DFT results

YRu4B4 (I41/acd)
functional: r²SCAN
average Bader volume of Y: 13.2 Å³
average Bader volume of Ru: 14.8 Å³
average Bader volume of B: 7.9 Å³

Sr₈Ag₂Au (C2/m, #12)
functional: r²SCAN
4d-projected local density of states at the Fermi level per eV per strontium atom: 0.84
4d-projected local density of states at the Fermi level per eV per silver atom: 0.025
5d-projected local density of states at the Fermi level per eV per gold atom: 0.024

Hf₂ZrO (Pnna, #52)
functional: r²SCAN
reflectivity (450 nm): 49 %
reflectivity (550 nm): 50 %
reflectivity (633 nm): 50 %
reflectivity (650 nm): 50 %

GdYAgIn (F4̄3m, #216)
functional: r²SCAN
ωp: 2.01 eV
RMS Fermi velocity: 2.84 ×10⁵ m/s
ρ·λ: 40.0 ×10⁻¹⁶ Ω m²

AgNb2F11 (Ibam)
functional: r²SCAN shifted to the HSE06 gap
lowest photon energy with direct absorption coefficient α_dir ≥ 1 μm⁻¹: 4.17 eV
calculated E_onset − Eg: 0.05 eV
lowest photon energy with direct absorption coefficient α_dir ≥ 10 μm⁻¹: 4.46 eV
α at 589 nm (direct transitions only): 0.00 per μm
maximum theoretical PV efficiency for a 0.5-micrometer-thick absorber (direct absorption only): 0.0 %

Pt(HF₂)F₄ (C2/m, #12)
functional: r²SCAN+rVV10
cohesive energy with SOC: 3.10 eV/atom

K₄Np₃MoO₁₂ (C2/m, #12)
functional: r²SCAN+U
average volume per atom: 14.9 Å^3/atom

Sc3Pt2In3 (P-62m)
functional: r²SCAN
unscreened free-carrier plasma energy ħω_p: 4.22 eV
lowest bare plasma energy over all polarisations: 3.16 eV
lowest-energy plasmon: 12.45 eV
localized surface plasmon resonance quality factor −ε1/ε2 at 633 nm: 0.31
solar absorptivity of the opaque material: 38 %
daylight transmittance of a 10 nm film: 25 %

Ti₅MoC₆ (C2/m, #12)
functional: r²SCAN
Im ε_inter at ħω = 0.5 eV: 30
Im ε_inter at ħω = 0.75 eV: 28
Im ε_inter at ħω = 1 eV: 15
Im ε_inter at ħω = 1.25 eV: 12
Im ε_inter at ħω = 1.5 eV: 11
Im ε_inter at ħω = 2 eV: 15

AuF₅ (C2/c, #15)
functional: r²SCAN+rVV10
local magnetic moment on Au: 0.10 Bohr magnetons

CuPdCl4 (P-1)
functional: HSE06
calculated E_gap: 2.44 eV

Y₃Ag₂In₉ (Immm, #71)
functional: r²SCAN
lightness in the CIE L*a*b* color space: 82
CIE a*: 2
CIELAB b* (+ yellow, − blue): -2
colour coordinate C* (CIELAB): 3

C₂₈H₂₂Cd₃O₂₀P₄ (P1̄, #2)
functional: r²SCAN+rVV10
electron effective mass me* at 3° from a: 2.3 mₑ
electron effective mass at 19° from the normal to the ac plane: 15 mₑ
electron effective mass along a direction 4° from [011̄]: 30 mₑ

K₃CmSi₂O₇ (P6₃/mmc, #194)
functional: r²SCAN
heat of formation: -2.85 eV/atom

Sr₂LaAu (Amm2, #38)
functional: r²SCAN
shortest La–Au bond length: 3.07 Å
shortest Sr–Au bond length: 3.26 Å

C14H14N2Na2O5 (Pc)
functional: r²SCAN+rVV10
single-crystal elastic constant C11: 37.5 GPa
single-crystal elastic constant C12: 10.4 GPa
single-crystal elastic constant C13: 12.5 GPa
single-crystal elastic constant C22: 31.1 GPa
single-crystal elastic constant C23: 14.0 GPa
single-crystal elastic constant C33: 25.1 GPa

Au₃Bi (P6₃/mmc, #194)
functional: r²SCAN
Im ε_inter at ħω = 0.5 eV: 68
Im ε_inter at ħω = 0.75 eV: 47
Im ε_inter at ħω = 1 eV: 56
Im ε_inter at ħω = 1.25 eV: 48
Im ε_inter at ħω = 1.5 eV: 34
Im ε_inter at ħω = 2 eV: 22

Tb2AuAl6Si4 (R-3m)
functional: r²SCAN
C_abs/V of a small sphere in water (400–700 nm): 12 μm²/μm³
C_abs/V of a small sphere in water (700–1350 nm): 6.2 μm²/μm³

AgTa3O8 (Ibam)
functional: r²SCAN shifted to the HSE06 gap
n(0): 2.27
optical permittivity ε_opt: 5.14
real refractive index (589 nm): 2.33
long-wavelength birefringence: 0.085
birefringence value (Δn) at λ = 589 nm: 0.104
reciprocal dispersive power: 27

NaMnGe2O6 (C2/c)
functional: HSE06
calculated minimum direct band gap: 2.74 eV

K2U3Te4O18 (P-1)
functional: r²SCAN
average volume per atom: 16.0 Å^3/atom

FeCo (C2/m, #12)
functional: r²SCAN
bulk resistivity times mean free path along the axis where the product is largest: 8.73 ×10⁻¹⁶ Ω m²
degree of transport spin polarisation: 64 %

Na2NiBr4 (Cmmm)
functional: r²SCAN+U+rVV10
average Bader volume of Na: 9.2 Å³
average Bader volume of Ni: 11.7 Å³
average Bader volume of Br: 37.4 Å³

Ba₆Sb₃O₂ (I4/mmm, #139)
functional: r²SCAN+rVV10
single-crystal elastic constant C11: 51.1 GPa
single-crystal elastic constant C12: 34.4 GPa
single-crystal elastic constant C13: 23.6 GPa
single-crystal elastic constant C33: 64.9 GPa
single-crystal elastic constant C44: 13.8 GPa
single-crystal elastic constant C66: 26.7 GPa

Cu₃Si (Pmm2, #25)
functional: r²SCAN
shear elastic modulus: 59.0 GPa
E: 158 GPa
Poisson ratio (ν): 0.34
ρ_calc: 7.76 g/cm^3
modulus of hydrostatic compression: 158 GPa
A^U: 0.37

La₂FeCoGe₄ (Amm2, #38)
functional: r²SCAN
shortest Co–Ge bond length: 2.30 Å
shortest Fe–Ge bond length: 2.37 Å
shortest La–Ge bond length: 3.17 Å

ZrTiNb2 (P4mm)
functional: r²SCAN
single-crystal elastic constant C11: 188 GPa
single-crystal elastic constant C12: 84.4 GPa
single-crystal elastic constant C13: 94.4 GPa
single-crystal elastic constant C33: 160 GPa
single-crystal elastic constant C44: 18.7 GPa
single-crystal elastic constant C66: 33.6 GPa

MgZrCoRh (P4mm)
functional: r²SCAN
ωp: 2.40 eV
RMS Fermi velocity: 3.04 ×10⁵ m/s
ρ·λ: 28.7 ×10⁻¹⁶ Ω m²
lowest plasma frequency ωp: 1.53 eV
highest plasma frequency ωp in any direction: 2.73 eV
ρλ product along the best axis: 22.5 ×10⁻¹⁶ Ω m²

FrTl4Br5 (Immm)
functional: r²SCAN+rVV10 shifted to the HSE06 gap
lowest photon energy with direct absorption coefficient α_dir ≥ 1 μm⁻¹: 3.37 eV
calculated E_onset − Eg: 0.10 eV
lowest photon energy with direct absorption coefficient α_dir ≥ 10 μm⁻¹: 3.98 eV
α at 589 nm (direct transitions only): 0.00 per μm
maximum theoretical PV efficiency for a 0.5-micrometer-thick absorber (direct absorption only): 1.8 %

Pb₂ZrTiO₆ (Cm, #8)
functional: r²SCAN
average Bader volume of Pb: 20.6 Å³
average Bader volume of Zr: 10.0 Å³
average Bader volume of Ti: 7.3 Å³
average Bader volume of O: 13.3 Å³

SrCaRu2Si2 (P4mm)
functional: r²SCAN
real relative permittivity (n² − k²) at 633 nm: 4.1
ε2 at 633 nm: 11

Sr13Pt2 (P-1)
functional: r²SCAN
remark: metallic, and in good metals electrons carry most of the heat
ratio of bulk modulus to shear modulus: 1.65
longitudinal speed of sound: 2.74 km/s
S-wave velocity VS: 1.59 km/s
average sound velocity: 1.76 km/s
Debye temperature TD: 143 K
minimum lattice thermal conductivity: 0.24 W m-1 K-1